r²SCAN+rVV10 predicts that a gain peak (mostly the antisymmetric stretch of H bonded to Ge and Si) in the infrared difference spectrum (after less before, reacting groups only, field normal to the surface, 20 cm-1 line width) of the step GeH3* → GeH* + H2(g) (at two bonded surface atoms (Si-GeH3 and Si-H)) on otherwise H-covered Si(110) (1.3 nm² cell) (remark: the product may have lower forms) has a harm. freq. of 1498 cm-1.
transition-state theory on r²SCAN+rVV10 predicts that the reaction O-H* + Ru(dmpd)2 → O-Ru(dmpd)* + Hdmpd (Ru(dmpd)2 = bis(2,4-dimethylpentadienyl)ruthenium) at a full inhibitor layer of bis(dimethylamino)dimethylsilane (bound by SiMe2(NMe2)2 + H* → SiC4H12N* + C2H7N; 2.1 per nm²) on amorphous SiO₂ film surface with an areal OH density of 4.1/nm² (1.45 nm² slab cell, gas phase at 10 Pa) (remark: not checked against measurements; one patch of a glass that a learned potential made; the separated products may be too high; the slab has a lower form; with estimated vibrations) has an Arrhenius-form activation energy for release of the gaseous product from the surface at 250 °C of 0.92 eV, a log10 of the pre-exponential of the product desorption step in s⁻¹ at 250 °C of 19.7 and a common logarithm of k_des in s⁻¹ for the volatile product at 250 °C of 10.8.
scalar-relativistic MP2 gives a pair of neutral Be and Zn atoms in vacuum (lowest state found, impact parameter b = 0, vs. E_cm) (remark: not checked against measurements; less sure, as one determinant describes the pair poorly) a closest-approach distance at 1 eV of 2.044 Å.
r2SCAN gives a Ge dangling bond (backed by two Ge and one O) near the interface of Al2O3 on Ge(001) (0.3 Å into the Ge from interface 2, the lower (001) face of Ge against Al2O3, total charge 0, reaction: Ge• + HF → Ge-F + H) (remark: one path at one site in one model; the released atom ends up bonded, not free; the start was held apart, and is no minimum; not checked against measurements) a relative energy of the initial state (zero: separated neutral dangling bond and HF gas molecule) of -0.01 eV.
transition-state theory on r²SCAN+rVV10 predicts that the reaction GeH4(g) → GeH3* + H* (dissociative adsorption) at the two atoms of one dimer (bare Si and bare Si) on clean (2×1)-reconstructed Si₀.₇₅Ge₀.₂₅(001) under −1.0% epitaxial strain, matched to Si (2.36 nm² supercell) (remark: this method missed its lab check on barriers; one random arrangement of the alloy) has a log10[k(800 °C)/s⁻¹], starting from the adsorbed state of 10.6 and a log10[k(1000 °C)/s⁻¹], starting from the adsorbed state of 10.8.
RPBE//rev-vdW-DF2 gives Rh(111) with adsorbed CH₃NHCH₂ (remark: the same calculation in rev-vdW-DF2 missed its lab check) an E_form (ref. CH₄(g), NH₃(g), H₂(g)) of 2.16 eV.
r²SCAN-D4//ωB97X-D3(BJ) predicts that the gas-phase ion-pair formation e⁻ + TiCl(OMe)3 → Ti(OMe)3⁺ + Cl⁻ + e⁻ (remark: not checked against measurements) has a thermochemical onset at 0 K of 7.39 eV.
HSE06 on r²SCAN geometries predicts that an In atom (bonded to 6 O at 2.15 to 2.25 Å) in amorphous indium-zinc oxide (5:1 In:Zn) (pristine, quenched model 1) (remark: such values missed their lab check, which had only other elements; a learned potential made the glass; the sign means little, as η is near 1) has a ¹¹⁵In C_Q of 94 MHz.
PBE0-D3(BJ) predicts that the gas-phase reaction SiH3(OiPr) → SiH2 + iPrOH has an imaginary frequency of the transition state (absolute value) of 1558 cm-1, a d_TS(Si-H), breaking bond of 1.629 Å, a d_TS(Si-O), breaking bond of 1.851 Å and an O-H distance of the forming bond at the TS of 1.259 Å.
r²SCAN+rVV10 gives HF-modified α-Al₂O₃(0001) (15.3 molecules/nm² adsorbed on the bare surface) (1.37 nm² supercell) (remark: a rebuilt layer, which a real surface needn't reach; from a provisional projection) a mean H-O ICOHP for added H bonded to 1 O of -9.27 eV and an average H–O ICOBI of added H atoms coordinated to 1 O of 0.74.
ωB97M-V//PBE0-D3(BJ) gives the gas-phase reaction AlH2Ph → AlH2 + Ph (remark: not checked against measurements) a bond dissociation energy at 298 K (as an enthalpy) of 399.5 kJ/mol, a G(products) − G(reactants) at 298 K and 1 bar of 351 kJ/mol, a G(products) − G(reactants) at 500 K and 1 bar of 317 kJ/mol and a G(products) − G(reactants) at 700 K and 1 bar of 285 kJ/mol.
one-shot HSE06 on r²SCAN+rVV10 orbitals and geometries gives an isolated slab with 8 metal-atom layers built from bulk P21/c HfO₂ in the (1̄01) orientation (adsorbate density 3 HF/35 Å² on each face) (remark: not checked against measurements; sensitive to the arrangement of H; the k-mesh can miss a band edge) a VBM depth below the mean vacuum level of the two faces of 8.79 eV, a mean of the top- and bottom-surface EAs of 2.91 eV and a calculated electronic band gap (counting any surface states) of 5.87 eV.